Calculated properties

Crystal; Symmetry; Theory; Mean distance from Ca to its 8 nearest neighbours [Å]
BaCa₂Ag₃O₆; No. 12; r2SCAN; 2.636
SrCaZr₂O₆; No. 31; r2SCAN; 2.593